With r²SCAN+rVV10, we obtain for a wurtzite Al$_{0.67}$Sc$_{0.33}$N(0001) capacitor with short-circuited Pt(111) electrodes (8 cation planes thick, ordered alloy with zigzag chains of the rarer cation, fcc Pt strained to fit the film, abrupt single-domain model, with 2/3 N added for each outermost cation at its top interface, polarized away from the top interface, at the interface that the polarization points away from) (remark: not checked against measurements; an electrode reconstructed) an areal density of contacts from the film's N to the electrode's Pt of 25.3 per nm², a shortest length of contacts from the film's N to the electrode's Pt of 1.92 Å, a mean length of contacts from the film's N to the electrode's Pt of 2.03 Å, an areal density of contacts from the film's Al to the electrode's Pt of 3.6 per nm², a shortest length of contacts from the film's Al to the electrode's Pt of 2.99 Å and a mean length of contacts from the film's Al to the electrode's Pt of 2.99 Å. Calculations on a wurtzite AlN(0001) capacitor with short-circuited Pt(001) electrodes (8 cation planes thick, fcc Pt strained to fit the film, abrupt single-domain model, at the interface that the polarization points away from) with r²SCAN+rVV10 (remark: not checked against measurements) yield an areal density of contacts from the film's N to the electrode's Pt of 12.0 per nm², a shortest length of contacts from the film's N to the electrode's Pt of 2.07 Å, a mean length of contacts from the film's N to the electrode's Pt of 2.11 Å, an areal density of contacts from the film's Al to the electrode's Pt of 13.7 per nm², a shortest length of contacts from the film's Al to the electrode's Pt of 2.75 Å and a mean length of contacts from the film's Al to the electrode's Pt of 2.90 Å.